Simulation summary

DFT-r2SCAN run on Cu2ZrSc [P4/mmm] finished: C_abs/V of a small sphere in water (400–700 nm) = 23 μm²/μm³, C_abs/V of a small sphere in water (700–1350 nm) = 6.9 μm²/μm³
DFT-r2SCAN run on AlZn2Pd8 [C2/m] finished: C_abs/V of a small sphere in water (400–700 nm) = 18 μm²/μm³, C_abs/V of a small sphere in water (700–1350 nm) = 4.4 μm²/μm³